Crystal & Space group & System & Functional & Remark & Result \\
\hline
epitaxial Al$_{0.25}$Ga$_{0.75}$N constrained to the in-plane lattice of its GaN(0001) substrate & - & N atom (bonded to 1 Al at 1.90 Å and 3 Ga at 1.94 to 1.98 Å; 3.2 Å from the defect's centre; 1.0 Å into the Al0.25Ga0.75N from the interface at the Ga face (0001) of GaN) at an N vacancy (charge +1; 1.0 Å into the Al0.25Ga0.75N from the interface at the Ga face (0001) of GaN) in a stack & HSE06 ΔSCF & atoms' shifts narrowly missed their lab check; one small model of the interface; the alloy is an ordered stand-in & N 1s chemical shift relative to the same atom in the absence of the defect 0.41 eV \\
Si2N2O on Si(001) & - & N atom (bonded to 3 Si at 1.74 to 1.80 Å; 1.5 Å from the defect's centre; 4.6 Å into the amorphous Si2N2O from the interface) at an N vacancy (charge +1; 4.6 Å into the amorphous Si2N2O from the interface) in a stack & HSE06 ΔSCF & atoms' shifts narrowly missed their lab check; one small model of the interface & N 1s chemical shift relative to the same atom in the absence of the defect 1.13 eV \\
hydroxylated monoclinic HfO2(-111), with 2.3 terminal OH and 2.3 bridging OH per nm² & - & N atom (in C4H12NSi; bonded to 2 C and Si, and to Hf of the surface) of the adsorbed product of the step O-H* + SiH2(NEt2)2 → O-SiH2(NEt2)* + HNEt2, coverage 0.76 per nm² & PBEsol ΔSCF on r²SCAN+rVV10 geometries & not checked against measurements; the product may have lower forms & N 1s core-level BE shift referenced to N bonded to 2 C and Si in the isolated BDEAS precursor 0.17 eV \\
clean AlN(10-10) slab & - & N atom (in C10H24N3W; bonded to C and W) of reacted W(NtBu)2(NMe2)2 (split into C10H24N3W (on Al and N) and C2H6N (on Al)), surface concentration Γ = 0.59 nm⁻² & PBEsol ΔSCF on r²SCAN+rVV10 geometries & not checked against measurements; other products may be lower & core-level N 1s binding-energy shift (relative to N bonded to C and W in gaseous W(NtBu)2(NMe2)2) 0.91 eV \\
wurtzite gallium mononitride & - & indium-fluorine pair (In$_{\mathrm{Ga}}$–F$_{\mathrm{i}}$), charge -1, atom: N with 3 Ga at 1.87 to 1.99 Å, 1 In at 2.13 Å and 1 F at 2.33 Å, 2.1 Å from the defect & PBEsol ΔSCF on r²SCAN geometries & such values missed their lab check & N 1s core-electron binding energy shift (ΔCEBE) relative to the pristine lattice -0.91 eV \\
α-quartz SiO2(0001) with 9.7 geminal silanols per nm² & - & N atom (in C4H12N, which has no bond to the surface; bonded to 2 H and 2 C; donating 2 H bonds to O) of reacted HNEt2 (turned into C4H12N (with H from the slab, with no bond to the surface)), coverage 0.70 per nm² & PBEsol ΔSCF on r²SCAN+rVV10 geometries & not checked against measurements; other products may be lower & core-level N 1s binding-energy shift (relative to N bonded to H and 2 C in gaseous HNEt2) 2.16 eV \\
bare Al(111) & - & N atom (bonded to 2 C and Zr; one of 2 alike) of intact adsorbed Zr(NMe2)4, coverage 0.91 per nm² & RPBE ΔSCF on r²SCAN+rVV10 geometries & not checked against measurements; the hole is probably overscreened in this small cell; a charge-transfer final state, so the main line may lie higher & N 1s BE shift (adsorbate-free surface WF added, ref. N bonded to 2 C and Zr in TDMAZ gas) -0.38 eV \\
amorphous Al2O3 with 7.2 OH per nm² & - & N atom (in C12H33N4Zr; bonded to 2 C and Zr; one of 3 alike) of reacted Zr(NEtMe)4 (turned into C12H33N4Zr (with H from the slab, on O)), coverage 0.45 per nm² & PBEsol ΔSCF on r²SCAN+rVV10 geometries & not checked against measurements; one small patch, and a learned potential made the glass; the surface is metastable, as it has a lower form; other products may be lower & ΔBE(N 1s) vs. N bonded to 2 C and Zr in Zr(NEtMe)4(g) 0.16 eV \\
cubic scandium(III) oxide & Ia-3 & magnesium-nitrogen pair (Mg$_{\mathrm{Sc}}$–N$_{\mathrm{O}}$), charge 0, on the Sc site with 6 O at 2.08 to 2.16 Å, atom: N with 1 O at 1.56 Å and 3 Sc at 2.04 to 2.24 Å, part of the defect & r²SCAN ΔSCF & such values missed their lab check & N 1s core-level binding energy shift relative to substitutional N on the O site in charge state -1 2.86 eV; initial-state contribution to the N 1s core-level shift relative to substitutional N on the O site in charge state -1 2.53 eV; final-state screening term in ΔE$_B$(N 1s) relative to N_O(q = -1) 0.33 eV \\
hydroxylated anatase TiO2(001), with 4.7 terminal OH per nm² & - & N atom (bonded to 2 C and Hf, and to Ti of the surface) of intact adsorbed HfCp(NMe2)3, coverage 0.78 per nm² & r²SCAN ΔSCF on r²SCAN+rVV10 geometries & not checked against measurements; the real surface's full reconstruction is left out; at best metastable, as a reacted form is lower & N 1s CLS referenced to N bonded to 2 C and Hf in free CpHf(NMe2)3, average of 3 like atoms 0.93 eV; initial-state term of the N 1s BE shift, ref. N bonded to 2 C and Hf in gaseous HfCp(NMe2)3 (average of 3 such atoms) 2.23 eV; final-state contribution to the N 1s core-level shift vs. N bonded to 2 C and Hf in gas-phase HfCp(NMe2)3, averaged over 3 such atoms -1.30 eV \\
bare Ge(100) slab with p(2×2) dimer buckling & - & N atom (in C2H6N; bonded to 2 C, and to Ge of the surface) of the adsorbed product of the step SiH(NMe2)3 → SiH(NMe2)2* + NMe2*, surface concentration Γ = 0.78 nm⁻² & PBEsol ΔSCF on r²SCAN+rVV10 geometries & not checked against measurements; the product may have lower forms & N 1s core-level shift relative to N bonded to 2 C and Si in gas-phase SiH(NMe2)3 -1.31 eV \\
h-BN & P63/mmc & B on N's site next to Mg on B's site, at the measured lattice, charge +1, atom: N with 3 B at 1.47 to 1.48 Å and 1 Mg at 2.26 Å, 2.3 Å from the defect & PBEsol ΔSCF on r²SCAN geometries & such values missed their lab check & N 1s core-electron binding energy shift (ΔCEBE) relative to the pristine lattice 1.56 eV \\
bare TiSi$_2$ (001) substrate (C54 phase) & - & N atom (in C4H10N; bonded to 2 C, and to Si and Ti of the surface) of reacted Ta(NtBu)(NEt2)3 (split into C12H29N3Ta (on Si and Ti) and C4H10N (on Si and Ti)), surface concentration Γ = 0.64 nm⁻² & PBEsol ΔSCF on r²SCAN+rVV10 geometries & not checked against measurements; the thin slab distorts; the surface is metastable, as it has a lower form; other products may be lower & core-level N 1s binding-energy shift (relative to N bonded to 2 C and Ta in gaseous Ta(NtBu)(NEt2)3, after adding the adsorbate-free surface's work function) -0.38 eV \\
β-Si3N4(0001) with 6.0 NH2 and 6.0 NH per nm² & - & N atom (in a molecule with no bond to the surface; bonded to C and Mo; one of 2 alike) of intact adsorbed Mo(NtBu)2(NMe2)2, coverage 0.67 per nm² & HSE06 ΔSCF on r²SCAN+rVV10 geometries & not checked against measurements & core-level N 1s binding-energy shift (relative to N bonded to C and Mo in gaseous Mo(NtBu)2(NMe2)2) -0.58 eV \\
Si$_3$N$_4$-covered Si(111) & - & N atom (bonded to 3 Si at 1.76 to 1.77 Å; 3.4 Å from the defect's centre; 0.7 Å into the amorphous Si3N4 from the interface) at an N vacancy (charge 0; spin moment 1 μB; 1.2 Å into the amorphous Si3N4 from the interface) in a stack & PBEsol ΔSCF on HSE06 geometries & atoms' shifts narrowly missed their lab check; one small model of the interface; the mean of any spin-split line & N 1s chemical shift relative to the same atom in the absence of the defect -0.22 eV \\
Si2N2O & Cmc21 & Sc on Si's site, charge -1, atom: N with 2 Si at 1.66 Å and 1 Sc at 2.00 Å, 2.0 Å from the defect & HSE06 ΔSCF on r²SCAN geometries & such values missed their lab check & N 1s core-electron binding energy shift (ΔCEBE) relative to the pristine lattice -2.01 eV \\
hydroxylated monoclinic ZrO2(-111), with 4.5 bridging OH per nm² & - & N atom (in C11H24HfN3; bonded to 2 C and Hf; N-C 1.43 to 1.44 Å, N-Hf 2.10 Å) of reacted HfCp(NMe2)3 (turned into C11H24HfN3 (with H from the slab, on O)), coverage 0.75 per nm² & PBEsol ΔSCF on r²SCAN+rVV10 geometries & not checked against measurements; other products may be lower & N 1s CLS referenced to N bonded to 2 C and Hf in free CpHf(NMe2)3, average of 3 like atoms -0.90 eV \\
bare TiN(100) & - & N atom (bonded to 2 H and C, and to Ti of the surface) of intact adsorbed MeNH2, coverage 0.86 per nm² & PBEsol ΔSCF on r²SCAN+rVV10 geometries & not checked against measurements & core-level N 1s binding-energy shift (relative to N bonded to 2 H and C in gaseous MeNH2, after adding the adsorbate-free surface's work function) -1.42 eV \\
clean Ir(111) surface & - & N atom (bonded to 2 H and C, and to Ir of the surface) of intact adsorbed MeNH2, surface concentration Γ = 0.98 nm⁻² & PBEsol ΔSCF on r²SCAN+rVV10 geometries & not checked against measurements & core-level N 1s binding-energy shift (relative to N bonded to 2 H and C in gaseous MeNH2, after adding the adsorbate-free surface's work function) 0.45 eV \\